Compound & Space group & Functional & Result \\
\hline
monoclinic Mg$_{2}$Ni$_{2}$In$_{3}$ & #12 & r²SCAN & Ni 3d orbital occupancy per atom 9.0; nickel 3d band centre (filled states only, Fermi level at zero) -1.73 eV; In 5s orbital occupancy per atom 1.2; indium 5s band centre (filled states only, Fermi level at zero) -6.09 eV; In 5p orbital occupancy per atom 2.6; indium 5p band centre (filled states only, Fermi level at zero) -3.36 eV \\
Ti3Pd2Cu & Cmmm & r²SCAN & NN Ti–Cu separation 2.74 Å; NN Ti–Pd separation 2.74 Å \\
cubic CrFe$_{4}$Pt & #216 & r²SCAN & interband contribution to ε$_{2}$ at 0.5 eV 24; interband contribution to ε$_{2}$ at 0.75 eV 56; interband contribution to ε$_{2}$ at 1 eV 65; interband contribution to ε$_{2}$ at 1.25 eV 39; interband contribution to ε$_{2}$ at 1.5 eV 36; interband contribution to ε$_{2}$ at 2 eV 22 \\
monoclinic SrBiCoRuO$_{6}$ & #7 & r2SCAN+U & electric field gradient V$_{zz}$ at Ru -4.56 ×10²¹ V/m²; EFG asymmetry (Ru) 0.09; size of the Ru NMR quadrupolar coupling C$_{Q}$ 50.7 MHz; highest ν$_{NQR}$(Ru) 15.2 MHz \\
orthorhombic CsFeCl$_{4}$ & #62 & r2SCAN+U+rVV10 & electron effective mass m$_{n}$* (density of states) 23 m0; conduction band effective density of states N$_{c}$ at 300 K 2.7e+21 cm^-3; energy distance to the next-lowest conduction band with the same spin orientation 0.00 eV; hole eff. mass 2.1 m0; effective hole mass for density of states calculations 4.7 m0; effective density of states for holes at T = 300 K 2.5e+20 cm^-3 \\
trigonal ordered Hg$_{0.5}$Cd$_{0.5}$Te & #156 & r2SCAN+rVV10 & electron effective mass m$_{n}$* (density of states) 0.030 m0; conduction band effective density of states N$_{c}$ at 300 K 1.3e+17 cm^-3; gap to the next-higher conduction band 1.28 eV; hole eff. mass 0.72 m0; effective hole mass for density of states calculations 1.1 m0; effective density of states for holes at T = 300 K 2.9e+19 cm^-3 \\
orthorhombic K$_{2}$Fe(SO$_{4}$)F$_{3}$ & #60 & r2SCAN+U & O 2p orbital occupancy per atom 4.9; occupied O 2p band center relative to the valence band maximum -2.64 eV; F 2p orbital occupancy per atom 5.7; occupied F 2p band center relative to the valence band maximum -2.73 eV \\
tetragonal La$_{2}$Au$_{2}$Ga & #127 & r²SCAN & NN Au–Au separation 2.87 Å; NN La–Au separation 2.99 Å; NN Au–Ga separation 3.16 Å \\